Computed values

compound; space group; theory; result
Ra2AcTaO6; C2/m; r2SCAN meta-GGA; "density 9.15 g/cm³; energy above competing phases -17 meV/atom; cohesive energy 6.42 eV/atom"
BaIn2Pb2; No. 139; r2SCAN meta-GGA; calculated band gap 0.00 eV
CaY2Se4; No. 10; r2SCAN+rVV10; volume 28.0 Å³ per atom
C49 zirconium disilicide; -; DFT (PBEsol); "phonon-limited resistivity at 300 K along the best direction 11.73 μΩ cm; ratio of the highest to the lowest resistivity by direction 2.72; phonon-limited resistivity at 77 K by Ziman's formula 1.29 μΩ cm; rise of the phonon-limited resistivity with temperature at 300 K 0.41 % per K; Drude lifetime of the electrons at 300 K 23.9 fs; plasma energy in PBEsol 3.59 eV"